Calculated properties

Calculations on an O vacancy near the interface of SiO2 on Si(111) (1.0 Å into the amorphous SiO2 from interface 2, at a site bonded to 2 Si) with HSE06 (remark: one site in one model; one charge is only metastable; this method missed its lab check; includes rebonding) yield a charge transition level above the Si VBM for +1 → 0, at the fixed geometry of the initial charge state of 1.13 eV, a relaxation energy after the vertical transition from charge +1 to 0 of 3.27 eV and a mass-weighted structural difference between the equilibrium geometries in charge states +1 and 0 of 14.8 amu^½ Å.